At the PBEsol level, a film, in (11-20) orientation, of NiPtO2 (about 7 Å thick, orientation given in the ordered crystal's axes, with cobalt in place of the outermost nickel) shows a nearest-neighbor distance averaged over all atoms of 1.895 angstrom, a geometric thickness (center to center of the outermost atoms) of 5.668 angstrom and a distance from a substituted site to the nearest host atom in the film of 1.831 angstrom.